First-principles data

With DFT (r2SCAN), we obtain for Ta6NbMo5 (space group Cmmm) an interband ε2 (3 eV) of 20 and an interband ε2 (5 eV) of 19. Calculations on NaTlCo2Cl8 (space group P-1) with hybrid DFT (HSE06) yield a calculated band gap of 2.33 eV. Calculations on Y3PdIn3Si2 (space group P-62m) with DFT (r2SCAN) yield a states at the Fermi level per eV per atom of its element (Y 4d) of 0.62, a states at the Fermi level per eV per atom of its element (Pd 4d) of 0.29, a states at the Fermi level per eV per atom of its element (In 5s) of 0.079, a states at the Fermi level per eV per atom of its element (In 5p) of 0.23 and a states at the Fermi level per eV per atom of its element (Si 3p) of 0.18. With DFT (r2SCAN), we obtain for Ca2FeNi3Ge4 (space group P-4m2) a field gradient Vzz (Ca) of 0.93 ×10²¹ V/m², a field gradient's asymmetry (Ca) of 0.06, a quadrupole coupling size (Ca) of 0.921 MHz, a highest NQR line (Ca) of 0.197 MHz, a field gradient Vzz (Fe) of 0.37 ×10²¹ V/m² and a field gradient's asymmetry (Fe) of 0.43. Calculations on IrPdAl2 (space group P4/mmm) with DFT (r2SCAN) yield a states at the Fermi level of 0.30 per eV per atom. With DFT (r2SCAN), we obtain for La3Ir2Si2 (space group Cmcm) a volume of 22.4 Å³ per atom. With r2SCAN+rVV10, we obtain for Ag3VSeS3 (space group R3m) an electron mass (in the ab plane) of 5.6 m_e and an electron mass (along c) of 6.1 m_e. Calculations on Na7O2(PO4) (space group Ibam) with DFT (r2SCAN) yield a nearest neighbours (P–O) of 1.55 Å and a nearest neighbours (Na–O) of 2.23 Å. Calculations on RbNaTcBr6 (space group P-31c) with r2SCAN+rVV10 yield a field gradient Vzz (Br) of 33.9 ×10²¹ V/m², a field gradient's asymmetry (Br) of 0.08, a quadrupole coupling size (Br) of 253 MHz and a highest NQR line (Br) of 127 MHz. Calculations on C16H28N2O4 (space group P-1) with r2SCAN+rVV10 yield a mean Bader charge (C) of 0.30 e, a mean Bader charge (H) of 0.08 e, a mean Bader charge (O) of -1.18 e and a mean Bader charge (N) of -1.10 e. With DFT (r2SCAN), we obtain for Nb12IrIn3 (space group Pmmm) a volume of 18.2 Å³ per atom. Calculations on MnSnS4 (space group P2/m) with r2SCAN+rVV10 yield a magnetic moment of 0.00 μB per atom.